Simulation summary

- As vacancy near the interface of In0.5Ga0.5As strained in-plane to the InP(001) lattice, 6.6 Å into the In0.5Ga0.5As from interface 1, at a site bonded to 2 Ga + 2 In: HSE06 hybrid DFT (remark: one site in one model; one charge is only metastable; not converged with the cell's size; this method missed its lab check) (0/-1) charge transition level above the VBM of InP 1.15 eV, (0/-1) charge transition level below the CBM of InP 0.17 eV, (-1/-2) charge transition level above the VBM of In0.5Ga0.5As 1.16 eV, (-1/-2) charge transition level below the CBM of In0.5Ga0.5As -0.65 eV, (-1/-2) charge transition level above the VBM of InP 1.63 eV, (-1/-2) charge transition level below the CBM of InP -0.31 eV
- clean C54-TiSi2(001) slab, surface Ti atom (bonded to H and 8 Si, and to Se of the adsorbate; level with the adsorbate-free surface's top heavy atom) beside reacted H2Se (split into HSe (on Si and Ti) and H (on Si and Ti)), coverage 0.64 per nm²: PBEsol ΔSCF on r2SCAN+rVV10 geometries (remark: its lab check passed, but had no case like this; the thin slab distorts; the surface is metastable, as it has a lower form; its calibration, in a metal, may not carry over; other products may be lower) EB(Ti 2p3/2) (EF = 0, calibrated to one experimental line) 453.93 eV
- amorphous Zn2SiO4, reaction Zn-O + H2 → Zn-H + H-O of one molecule with one Zn-O bond, at one 3.4 Å bond picked for a low transition state, with the attacked Zn bonded to 3 O, and the leaving O to 1 Si and 1 Zn at angles of 107° and 120° to the bond: rev-vdW-DF2 on r2SCAN+rVV10 geometries (remark: not checked against measurements; a learned potential made the glass; other bonds change too; the search is unsure in glasses with a metal; counted from a lower form of the glass) energy of the unreacted molecule adjacent to the bond vs. the isolated molecule and guest-free glass 0.05 eV
- Ti on Ga's site with added H near the interface of amorphous Al2O3 on β-Ga2O3(-201), 2.3 Å into the β-Ga2O3 from interface 1: TASK (remark: one site in one model; shallow levels aren't counted; its depth differs with its charge) stable defect charge with Fermi energy at the valence band top of β-Ga2O3 2 e, stable charge with the Fermi level at the CBM of β-Ga2O3 -1 e
- Ca-doped monoclinic Hf0.5Zr0.5O2 (P21/c) with Ca on 6.25% of cation sites and charge-compensating vacancies on 3.12% of O sites, clamped to the polar phase's (111) plane at +2% biaxial strain, in its own lowest orientation, one quasi-random Hf15Zr15Ca2O62 cell: HSE06 on r2SCAN+rVV10 geometries (remark: not checked against measurements) total energy relative to the ferroelectric orthorhombic (Pca2_1) film -1.6 meV per formula unit
- clean Si(001)-2×1, strained by +1.5% in its plane, neutral C atom on Si's site, 2.44 nm² cell: HSE06-D3(BJ)//r2SCAN+rVV10 (remark: r2SCAN+rVV10 missed its lab check) ΔE_seg, 9th-to-2nd-layer, negative = favorable -0.29 eV
- wurtzite aluminum nitride, O-on-N substitution neighboring an interstitial H atom (O_N–H_i), net spin 1 μB at charge +1 and 0 μB at charge 0: HISS (remark: one charge is never the lowest (negative U); such barriers missed their lab check, and real ones can be far lower) classical electron capture barrier at charge +1 from the configuration coordinate diagram 1.29 eV, Marcus-theory energy barrier to electron capture, initial charge +1 1.58 eV, classical hole capture barrier at charge 0 from the configuration coordinate diagram 0.06 eV, Marcus activation energy for hole capture by the defect in charge state 0 0.01 eV
- H/Si0.5Ge0.5(100)-(2×1) at a coverage of one H on each dimer atom, etch step (*Ge)2(*SiH)Ge(OH) + H2O(g) + H2O(g) → (*Ge)(*SiH)Ge(OH)2 + *GeH + H2O(g) (H2O breaking the Ge-Ge back bond, with a second H2O as the proton's relay), 1.22 nm² cell: r2SCAN+rVV10 (remark: one random arrangement of the alloy) outward dipole moment of the cell at the TS relative to the unreacted surface 0.32 e Å, dipole moment change Δμz per cell (z pointing out of the surface, after minus before the step, any volatile product removed) 0.12 e Å